DFT results

Q: What does r2SCAN+rVV10 give for RbMgNpTe3 (Cmcm)?
A: The net magnetization is 0.7 μ_B/atom.

Q: What does r2SCAN give for TiCr3Na3S8 (R-3m)?
A: The net magnetization is 0.0 μ_B/atom.

Q: What does r2SCAN give for PuFr2O4 (I4/mmm)?
A: The net magnetization is 0.0 μ_B/atom.

Q: What does r2SCAN+rVV10 give for C2H8Cl2N4NiS2 (Cc)?
A: The net magnetization is 0.1 μ_B/atom.

Task: estimate the r2SCAN+rVV10 result for Rb3Bi3US8 (R-3m).
Answer: net magnetization 0.0 μ_B/atom

Task: estimate the r2SCAN result for CaCrOTe2 (C2/m).
Answer: net magnetization 0.0 μ_B/atom

Q: What does r2SCAN+U give for Ga2MnAsO8 (Cmmm)?
A: The net magnetization is 0.2 μ_B/atom.

Task: estimate the r2SCAN+rVV10 result for PaCdKCl6 (P-31c).
Answer: net magnetization 0.2 μ_B/atom

Q: What does r2SCAN give for CrFe2C (Pnma)?
A: The net magnetization is 0.5 μ_B/atom.

Q: What does r2SCAN+U+rVV10 give for MnNiI6 (C2/m)?
A: The net magnetization is 0.3 μ_B/atom.

Task: estimate the r2SCAN result for Cs2Sr2IrO6 (C2/m).
Answer: net magnetization 0.0 μ_B/atom

Task: estimate the r2SCAN result for Pt6Mn2B (Fm-3m).
Answer: net magnetization 1.1 μ_B/atom

Q: What does r2SCAN give for Cr3NaSe3 (P63/m)?
A: The net magnetization is 0.0 μ_B/atom.

Task: estimate the r2SCAN result for Sn2Sc5 (C2/c).
Answer: net magnetization 0.3 μ_B/atom

Task: estimate the r2SCAN result for Ag4PtPd5 (P4/mmm).
Answer: net magnetization 0.1 μ_B/atom

Q: What does r2SCAN give for Ru4CeP12 (Im-3)?
A: The net magnetization is 0.0 μ_B/atom.